Calculated properties

[DFT-r2SCAN] amorphous InGaZnO4 of low density (5.24 g/cm³), O atom (bonded to 2 In and 2 Zn; 3.73 Å from the defect) at interstitial H (charge -1; as a hydroxyl; nearest metals In at 2.6 Å, In at 2.6 Å, Ga at 2.7 Å, Ga at 2.8 Å and In at 2.8 Å) (remark: such values missed their lab check; a learned potential made the glass; metals trap two of the electrons, and in HSE06 such forms are almost never as stable as charge +1; the sign means little, as η is near 1): oxygen-17 quadrupolar coupling C_Q = 3.28 MHz, electric field gradient asymmetry parameter = 0.92